Computed values

crystal; system; theory; remark; ¹⁷O quadrupole coupling C_Q (eQV_zz/h) [MHz]
low-density a-InGaZnO4 model with ρ = 4.75 g·cm⁻³; "O atom (bonded to 1 In, 1 Ga and 1 Zn; 3.16 Å from the defect) at an O vacancy holding one H (charge -1; as H on metal; the missing O was bonded to 2 In and 1 Zn; nearest metals In at 2.1 Å, In at 2.1 Å, Zn at 2.2 Å, Zn at 2.7 Å and Zn at 3.6 Å)"; LAK on r²SCAN geometries; "such values missed their lab check; a learned potential made the glass; metals trap two of the electrons, and in HSE06 such forms are almost never as stable as charge +1"; 4.86